Simulation summary

water attack on Si(GeH$_{3}$)$_{2}$F–H (molecular model of SiGe) with Si–H bond scission in the aqueous phase, +3 explicit H2O, pure H2O, associative
functional: ωB97M-V/C-PCM//B3LYP-D4
remark: this method missed its lab check
ΔG$_{RC}$ relative to isolated reactants (T = 25 °C): 18.7 kJ mol⁻¹
ΔG(INT) vs. separated reactants (adduct, 25 °C): 80.4 kJ mol⁻¹
G$_{rel}$ of the second TS (Si–H bond rupture with H transfer, 25 °C, zero at the isolated reactants): 84.2 kJ mol⁻¹
Gibbs free energy of the product complex relative to the separated reactants at 25 °C: -64.4 kJ mol⁻¹

Si(OSiH$_{3}$)$_{2}$(CH$_{3}$)–OSiH$_{3}$ + H$_{3}$O⁺(aq) (Si–O acid hydrolysis, low-k OSG cluster model), 3 extra explicit H2O, [etchant] = 1 M, associative pathway
functional: r2SCAN-D4/SMD//B3LYP-D4
remark: this method missed its lab check; probably too high, as the hydronium must stay beside the bond
ΔG$_{RC}$ relative to isolated reactants (T = 25 °C): 40.0 kJ mol⁻¹
ΔG at 25 °C from the separated reactants to the first transition state (Si–O bond formation with hydrogen transfer): 95.1 kJ mol⁻¹
ΔG(INT) vs. separated reactants (adduct, 25 °C): 87.4 kJ mol⁻¹
Gibbs energy at 25 °C of the second transition state, where the silicon–oxygen bond breaks, referenced to infinitely separated reactants: 93.2 kJ mol⁻¹
Gibbs free energy of the product complex relative to the separated reactants at 25 °C: 55.9 kJ mol⁻¹

the aqueous oxidation of the Si-Si bond of Si(OH)3-SiH2OH (a cluster model of silicon) by HO2⁻, 3 further explicit waters, etchant at 1 mol/L, multistep oxidation
functional: LC-ωPBE-D3(BJ)/SMD//B3LYP-D4
remark: this method missed its lab check
ΔG$_{RC}$ relative to isolated reactants (T = 25 °C): -10.3 kJ mol⁻¹
Gibbs free energy of the first intermediate (bond intact) relative to the separated reactants at 25 °C: -3.0 kJ mol⁻¹
Gibbs energy of the second transition state relative to the separated reactants (Si-O forms and Si-O breaks, 25 °C): 14.8 kJ/mol
ΔG of the second intermediate vs. separated reactants (adduct, 25 °C): 4.3 kJ mol⁻¹
Gibbs energy of the third transition state relative to the separated reactants (Si-O forms, Si-Si breaks, O-O breaks and H transfer, 25 °C): 37.0 kJ/mol
Gibbs free energy of the product complex relative to the separated reactants at 25 °C: -588.1 kJ mol⁻¹

the aqueous oxidation of the Ge-Ge bond of GeH(OH)2-GeH3 (a cluster model of germanium) by HO2⁻, 3 further explicit waters, etchant at 1 mol/L, multistep oxidation
functional: PBE0-D3(BJ)/SMD//B3LYP-D4
remark: this method missed its lab check
ΔG$_{RC}$ relative to isolated reactants (T = 25 °C): 5.4 kJ mol⁻¹
activation free energy from the separated reactants to the first transition state (Ge–O bond formation) at 25 °C: 29.6 kJ mol⁻¹
ΔG(INT) vs. separated reactants (adduct, 25 °C): 20.4 kJ mol⁻¹
G(TS2) − G(separated reactants) for Ge–O bond making, Ge–Ge and O–O bond breaking and H transfer at 25 °C: 71.3 kJ mol⁻¹
Gibbs free energy of the product complex relative to the separated reactants at 25 °C: -354.3 kJ mol⁻¹